Simulation summary

polar orthorhombic (Pca21) HfO2 with Ba on 3.12% of the cation sites and compensating vacancies on 1.56% of the O sites, fully relaxed at zero stress, one Hf31BaO63 special quasirandom structure, uniform switching path that exchanges the polar and spacer layers by r2SCAN (remark: not checked against measurements; another path to the same state is lower) => switching barrier 71.7 meV per formula unit
bixbyite indium oxide, O-site vacancy, defect charge of +2 by r2SCAN (remark: such values missed their lab check, which had only other elements) => initial-state In 3d binding-energy shift from the perfect crystal (one atom 2.3 Å from the defect's centre) 1.14 eV, initial-state In 3d binding-energy shift from the perfect crystal (one atom 2.4 Å from the defect's centre, the lower in value of 2 sorts there) 0.98 eV, initial-state In 3d binding-energy shift from the perfect crystal (one atom 2.4 Å from the defect's centre, the higher in value of 2 sorts there) 1.17 eV, initial-state In 3d binding-energy shift from the perfect crystal (one atom 2.5 Å from the defect's centre) 1.05 eV